{"compound": "marcasite FeS2", "space_group": "Pnnm", "system": "Sb substituting for S, 1 in 16", "method": "DFT-r2SCAN", "remark": "doubtful: it includes the strain energy of another functional's geometry", "substitution energy [eV]": 2.2}